ordered Cs0.5Rb0.5LuO2 [Pnma, no. 62]
functional: r2SCAN+U ΔSCF
ΔE_Stokes(Eu²⁺): 0.88 eV